First-principles data

crystal, space group, system, method, E_form of ionized Zr at the CBM [eV]
ordered In0.5Al0.5N, "P1, no. 1", Zr on the Al site (ZrAl), "derived from HSE06, and from a hydrogen-like model (on r²SCAN+rVV10's band mass), and from the study of a defect (r²SCAN+rVV10, against HSE06's band edges)", 0.15